DFT results

formula; case; functional; remark; log10 k_fwd (s⁻¹) at 200 °C; log10 k_fwd (s⁻¹) at 300 °C; log10 k_fwd (s⁻¹) at 400 °C; log10 of the reverse rate coefficient in s⁻¹ per surface site at 300 °C, for unit coverages of the reacting species
reaction Mo(PhEt)* → Mo(cyclo[C(CHCH3)CHCHCHCHCH])* + H* on Mo(321); PhEt: ethylbenzene; harmonic transition-state theory on optB88-vdW//rev-vdW-DF2; "the same calculation in rev-vdW-DF2 missed its lab check on barriers; the barrier may be too low, as DFT didn't follow the whole path"; 10.7; 11.2; 11.6; 4.9
transfer of the CH3C(CH)C(CH2)CH3 ligand from adsorbed Ru(CH3C(CH)C(CH2)CH3) to the Ru(10-15) surface, giving Ru* and CH3C(CH)C(CH2)CH3*; -; harmonic transition-state theory on rev-vdW-DF2; "this method missed its lab check on barriers; no saddle was found on the path"; 6.8; 8.1; 9.0; 8.2